Within PBEsol on HSE06 geometries, Mn on Ga's site next to interstitial H in wurtzite GaN (P63mc) (charge 0, spin 5/2, about C3v symmetry, nucleus: Ga with 4 N at 1.90 to 1.96 Å, 3.28 Å from the atom with the most spin, mean of 6 alike) (remark: the isotropic part lacks core polarization) is found to have an isotropic hyperfine parameter a(⁶⁹Ga) of 19.5 MHz and an axial hyperfine coupling constant b of ⁶⁹Ga (with A∥ = a + 2b) of 0.94 MHz.
Within DD-PBE0 on HSE06 geometries, Zn on Ga's site next to interstitial H in zinc-blende GaP (F-43m) (charge -1, spin 1/2, about Cs symmetry, nucleus: Ga with 4 P at 2.37 to 2.58 Å, with the most spin) (remark: this charge is never the stable one; the isotropic part lacks core polarization) is found to have an isotropic hyperfine parameter a(⁶⁹Ga) of 1625 MHz and an axial hyperfine coupling constant b of ⁶⁹Ga (with A∥ = a + 2b) of 55.3 MHz.
Within hybrid DFT (HSE06), As on Ga's site next to O on As's site in zinc-blende GaAs (F-43m) (charge 0, spin 1/2, about C3v symmetry, nucleus: Ga with 4 As at 2.45 to 2.46 Å, 11.96 Å from the atom with the most spin, mean of 3 alike) (remark: this charge is never the stable one; the cell is far too small for this state; rough, as it's sensitive to the k-mesh; the isotropic part lacks core polarization) is found to have an isotropic hyperfine parameter a(⁶⁹Ga) of 56.9 MHz and an axial hyperfine coupling constant b of ⁶⁹Ga (with A∥ = a + 2b) of 0.54 MHz.
Antimony on the tin site neighboring gallium on the tin site in rutile SnO2 (charge +1, spin 1/2, about Cs symmetry, nucleus: Ga with 6 O at 1.96 to 2.16 Å, part of the defect, 2.16 Å from the atom with the most spin) was studied in hybrid DFT (HSE06) (remark: the isotropic part lacks core polarization), where its isotropic hyperfine parameter a(⁶⁹Ga) equals -32.0 MHz and its axial hyperfine coupling constant b of ⁶⁹Ga (with A∥ = a + 2b) equals 0.66 MHz.
Interstitial gallium neighboring magnesium on the gallium site in beta-Ga2O3 (charge +1, spin 1/2, on the Ga site with 6 O at a mean 2.00 Å, about C1 symmetry, nucleus: Ga with 4 O at 1.82 to 2.02 Å and 1 Ga at 2.48 Å, part of the defect, 2.48 Å from the atom with the most spin) was studied in r2SCAN on HSE06 geometries (remark: this charge is never the stable one; the isotropic part lacks core polarization; in a test radical the isotropic part was over 25% off the all-electron value), where its isotropic hyperfine parameter a(⁶⁹Ga) equals 736 MHz and its axial hyperfine coupling constant b of ⁶⁹Ga (with A∥ = a + 2b) equals 43.6 MHz.
Germanium on the silicon site neighboring gallium on the silicon site in α-quartz SiO2 (charge 0, spin 1/2, about C1 symmetry, nucleus: Ga with 4 O at 1.75 to 2.01 Å, part of the defect, 2.01 Å from the atom with the most spin) was studied in r2SCAN on HSE06 geometries (remark: HSE06, which gave the structure, may spread the hole too far; the isotropic part lacks core polarization; in a test radical the isotropic part was over 25% off the all-electron value), where its isotropic hyperfine parameter a(⁶⁹Ga) equals -52.9 MHz and its axial hyperfine coupling constant b of ⁶⁹Ga (with A∥ = a + 2b) equals -1.87 MHz.
Zinc on the aluminum site neighboring gallium on the aluminum site in AlN (charge +1, spin 1, about Cs symmetry, nucleus: Ga with 4 N at 1.92 to 1.98 Å, part of the defect, 4.93 Å from the atom with the most spin) was studied in DD-PBE0 on HSE06 geometries (remark: the isotropic part lacks core polarization), where its isotropic hyperfine parameter a(⁶⁹Ga) equals -41.9 MHz and its axial hyperfine coupling constant b of ⁶⁹Ga (with A∥ = a + 2b) equals 1.34 MHz.
Within hybrid DFT (HSE06), tungsten on the gallium site in ZnGaInO4 (No. 10) (Ga and Zn ordered in rows, charge +2, spin 1/2, about Cs symmetry, nucleus: Ga with 4 O at 1.87 to 1.92 Å, 3.26 Å from the atom with the most spin) (remark: sensitive to the k-mesh; the isotropic part lacks core polarization) is found to have an isotropic hyperfine parameter a(⁶⁹Ga) of 173 MHz and an axial hyperfine coupling constant b of ⁶⁹Ga (with A∥ = a + 2b) of 4.35 MHz.